Computed values

## Ir(C<sub>2</sub>H<sub>5</sub>)(CO)<sub>3</sub>(a) → Ir(CO)<sub>3</sub>(a) + C<sub>2</sub>H<sub>5</sub>(a), IrAl(110), Al/Ir termination
r2SCAN+rVV10//rev-vdW-DF2 results
remark: this method puts whole depositions too far uphill
reaction energy at infinite separation of the adsorbed species: -0.05 eV

## reaction Mo(N(CH3)2)4* → Mo(N(CH3)2)3* + N(CH3)2* on Mo(110)
optB88-vdW//rev-vdW-DF2 results
remark: the same calculation in rev-vdW-DF2 missed its lab check
barrier height from the adsorbed reactant to the transition state: 0.04 eV
apparent activation energy relative to the gas-phase reactant: -3.94 eV

## unsupported 6-cation-layer (010) slab cleaved from ferroelectric o-HfO<sub>2</sub> (Pca21), c is the polar axis, O adatoms bound as peroxide, 2 per 26 Å² on each surface
r2SCAN+rVV10 results
remark: not checked against measurements
mean M–(μ_4-O) bond distance on the face with the higher vacuum energy level: 2.17 Å
average Bader charge of 4-fold cation-coordinated oxygen at the higher-vacuum-level surface: -1.33 e
mean bond length of peroxide O bound to 1 cation (at the face with the higher vacuum level): 1.96 Å
mean Bader charge of peroxide O bound to 1 cation (at the face with the higher vacuum level): -0.59 e
mean bond length of peroxide O bound to 2 cations (at the face with the higher vacuum level): 2.13 Å
mean Bader charge of peroxide O bound to 2 cations (at the face with the higher vacuum level): -0.65 e

## single Ni adatom on Ni(111) under 1.5% biaxial tensile strain
RPBE results
shortest distance to an Ni atom at the most stable adsorption site: 2.33 Å
height above the topmost atom of the clean surface at the most stable adsorption site: 1.80 Å
net Bader charge at the lowest-energy adsorption site: 0.06 e
magnitude of the Hirshfeld atomic spin population N↑ − N↓ of the adatom at the minimum-energy site: 0.90 Bohr magnetons
E(hcp) − E(fcc): 0.002 eV

## Si₂Ge≡Si• defect at the SiO<sub>2</sub>/Si<sub>0.75</sub>Ge<sub>0.25</sub>(110) interface, Si<sub>0.75</sub>Ge<sub>0.25</sub> pseudomorphic to Si, distance from interface 2 into the Si<sub>0.75</sub>Ge<sub>0.25</sub>: 0.9 Å
DFT-HSE06 results
remark: one site in one model; one charge is only metastable; this method failed its lab check on Si and SiC
(+1/0) charge transition level above the VBM of Si<sub>0.75</sub>Ge<sub>0.25</sub>: -0.03 eV

## elementary step *CH<sub>2</sub>CH → *CH<sub>2</sub>C + *H over Sc/Si-terminated ScSi(010) (lattice parameters ordered c < a < b)
RPBE//rev-vdW-DF2 results
barrier height from the adsorbed reactant to the transition state: 1.16 eV

## W(110)/a-Al<sub>2</sub>O<sub>3</sub>/W(110) stack, interface ID: 2
LAK results
remark: one small model of the interface; the same calculation in HSE06 failed its lab check
electron Schottky barrier height at the metal/oxide interface: 1.17 eV

## gas-phase reaction SiH2Me2 + H2O → SiHMe2(OH) + H2
ωB97M-V//PBE0-D3(BJ) results
remark: not checked against measurements; the barrier from the reactants' complex may be much higher
one-step activation enthalpy at 298 K relative to the separated reactants: 146.3 kJ/mol
Gibbs free energy of activation at 298 K and 1 bar (one step, relative to separated reactants): 188 kJ/mol
Gibbs free energy of activation at 500 K and 1 bar (one step, relative to separated reactants): 217 kJ/mol
Gibbs free energy of activation at 700 K and 1 bar (one step, relative to separated reactants): 245 kJ/mol